Calculated properties

Q: What does r2SCAN give for Pd₃Te₂ (R32)?
A: The (ρλ)_c is 21.45 10⁻¹⁶ Ω m².

Task: estimate the MEAM (force field) result for δ-Al₃Ni₂ (-1% axial strain in the [112̄0] direction).
Answer: energy relative to the unstrained structure 0.714 meV per atom and uniaxial stress (tension positive) -1.628 GPa

Task: estimate the optB88-vdW result for Hg4SSe2Te (R3m) (remark: doubtful: it includes the strain energy of another functional's geometry).
Answer: ΔH_f -0.10 eV per atom

Task: estimate the revTPSS result for MgPbCdSnTe4 (P2/m).
Answer: calculated band gap 0.00 eV